When Ti2IrPdAl2 in P-6m2 is calculated with DFT-r2SCAN, the titanium 3d density of states at the Fermi energy per eV per titanium atom is 1.30, the iridium 5d density of states at the Fermi energy per eV per iridium atom is 0.45, the palladium 4d density of states at the Fermi energy per eV per palladium atom is 0.22 and the aluminum 3p density of states at the Fermi energy per eV per aluminum atom is 0.39.

When Ti4WAu3 in P4/mmm is calculated with DFT-r2SCAN, the titanium 3d density of states at the Fermi energy per eV per titanium atom is 1.17, the tungsten 5d density of states at the Fermi energy per eV per tungsten atom is 0.58 and the gold 5d density of states at the Fermi energy per eV per gold atom is 0.15.

We ran DFT-r2SCAN on BaNi3Al2 in P6/mmm and found that its barium 5d density of states at the Fermi energy per eV per barium atom is 0.46, its nickel 3d density of states at the Fermi energy per eV per nickel atom is 0.30 and its aluminum 3p density of states at the Fermi energy per eV per aluminum atom is 0.24.

When TiNb6Pt in Amm2 is calculated with DFT-r2SCAN, the titanium 3d density of states at the Fermi energy per eV per titanium atom is 1.18, the niobium 4d density of states at the Fermi energy per eV per niobium atom is 0.86 and the platinum 5d density of states at the Fermi energy per eV per platinum atom is 0.25.

When EuCdBi2 in I4/mmm is calculated with r2SCAN+rVV10, the europium 5d density of states at the Fermi energy per eV per europium atom is 0.16, the europium 4f density of states at the Fermi energy per eV per europium atom is 0.85, the cadmium 4d density of states at the Fermi energy per eV per cadmium atom is 0.005, the bismuth 6s density of states at the Fermi energy per eV per bismuth atom is 0.017 and the bismuth 6p density of states at the Fermi energy per eV per bismuth atom is 0.28.

We ran DFT-r2SCAN on V3CrAl in C2/m and found that its vanadium 3d density of states at the Fermi energy per eV per vanadium atom is 1.15, its chromium 3d density of states at the Fermi energy per eV per chromium atom is 0.72 and its aluminum 3p density of states at the Fermi energy per eV per aluminum atom is 0.38.

When NiPd3Cu6 in P21/m is calculated with DFT-r2SCAN, the nickel 3d density of states at the Fermi energy per eV per nickel atom is 0.79, the palladium 4d density of states at the Fermi energy per eV per palladium atom is 0.17 and the copper 3d density of states at the Fermi energy per eV per copper atom is 0.12.

When VCrRuGa in F-43m is calculated with DFT-r2SCAN, the vanadium 3d density of states at the Fermi energy per eV per vanadium atom is 0.70, the chromium 3d density of states at the Fermi energy per eV per chromium atom is 0.73, the ruthenium 4d density of states at the Fermi energy per eV per ruthenium atom is 0.54, the gallium 4s density of states at the Fermi energy per eV per gallium atom is 0.046 and the gallium 4p density of states at the Fermi energy per eV per gallium atom is 0.10.